| Crystal | Case | Method | Remark | ⁶⁹Ga isotropic hyperfine coupling [MHz] | ⁶⁹Ga anisotropic hyperfine parameter b (A∥ = a + 2b) [MHz] |
|---|---|---|---|---|---|
| hexagonal gallium(III) nitride | gallium-site tin next to a nitrogen vacancy, charge +1, spin 1/2, about C1 symmetry, nucleus: Ga with 4 N at 1.93 to 1.95 Å, 6.51 Å from the atom with the most spin | PBEsol on HSE06 geometries | the isotropic part lacks core polarization | 61.7 | 2.14 |